| formula | symmetry | theory | interband imaginary permittivity ε″ at 3 eV | interband imaginary permittivity ε″ at 5 eV |
|---|---|---|---|---|
| Pt7Zn3 | C2/m | r2SCAN | 15 | 5.5 |